Relaxed structures from a DFT study of the aqueous cleavage of the Ge-Ge bond of Ge(GeH3)2(OH)-GeH3 (a cluster model of germanium) by acid hydrolysis with H3O⁺; 3 further explicit waters

They can include metastable forms and fragments. Learned potentials proposed many of the starting structures.

The reactants' complex (4 Ge, 19 H and 5 O atoms, charge +1, singlet), relaxed in B3LYP-D4 in a continuum of water:
28
pbc="F F F"
O 0.277 -1.335 -0.485
Ge 1.377 0.205 -0.91
Ge 0.383 2.037 0.374
Ge 3.536 -0.563 -0.069
Ge 1.045 0.334 -3.326
O -1.867 -0.579 2.967
O 0.319 -1.838 2.016
O -3.111 0.592 0.766
O -2.133 -0.95 -1.278
H -0.696 -1.214 -0.789
H -0.961 2.466 -0.245
H 0.159 1.59 1.83
H 1.352 3.234 0.348
H 4.574 0.556 -0.268
H 3.979 -1.827 -0.828
H 3.399 -0.881 1.432
H 1.791 1.569 -3.862
H -0.463 0.475 -3.61
H 1.584 -0.938 -4.005
H -1.669 0.124 3.604
H -2.315 -0.125 2.216
H -0.451 -1.347 2.414
H 0.279 -1.558 0.522
H 1.115 -1.412 2.372
H -4.076 0.653 0.847
H -2.809 1.506 0.638
H -2.547 -0.369 -0.593
H -2.07 -0.404 -2.078

The products' complex (4 Ge, 19 H and 5 O atoms, charge +1, singlet), relaxed in B3LYP-D4 in a continuum of water:
28
pbc="F F F"
O -0.19 -2.611 -0.426
Ge 0.07 -0.886 -1.016
Ge -2.033 0.229 -0.472
Ge 1.166 -0.939 -3.206
Ge 1.306 2.988 -1.433
O -1.071 1.499 3.148
O 1.271 -0.185 0.213
O 0.5 -0.494 2.616
O -0.756 -2.678 2.212
H 1.349 4.347 -2.156
H -2.795 -0.635 0.549
H -2.866 0.386 -1.755
H -1.731 1.613 0.127
H 1.353 -2.41 -3.619
H 0.279 -0.211 -4.228
H 2.53 -0.239 -3.09
H 0.328 2.052 -2.164
H 2.712 2.364 -1.435
H 0.831 3.193 0.015
H 0.504 -3.221 -0.725
H -1.697 1.323 3.868
H -1.626 1.695 2.374
H 0.874 -0.328 1.669
H 2.195 -0.412 0.022
H -0.136 0.27 2.834
H -0.053 -1.363 2.53
H -1.717 -2.601 2.315
H -0.598 -2.746 1.232

The products' complex (4 Ge, 19 H and 5 O atoms, charge +1, singlet), relaxed in B3LYP-D4 in a continuum of water:
28
pbc="F F F"
O 0.392 -2.239 1.191
Ge -0.18 -1.157 -0.166
Ge -2.558 -0.803 0.278
Ge 0.967 -1.752 -2.244
Ge -0.781 2.438 -2.124
O -0.261 -1.21 3.644
O 0.6 0.519 0.314
O 0.118 1.277 2.683
O 2.945 1.032 -0.633
H -1.402 3.29 -3.248
H -3.341 -1.034 -1.022
H -2.735 0.64 0.772
H -2.987 -1.81 1.357
H 0.73 -0.649 -3.283
H 2.464 -1.891 -1.919
H 0.387 -3.093 -2.721
H -1.038 3.117 -0.769
H -1.423 1.041 -2.132
H 0.733 2.311 -2.364
H 1.312 -2.532 1.082
H -1.181 -1.455 3.822
H -0.032 -1.668 2.798
H 0.427 0.87 1.275
H 1.543 0.718 -0.013
H -0.703 1.794 2.709
H -0.094 0.411 3.127
H 2.789 1.618 -1.392
H 3.31 0.219 -1.021
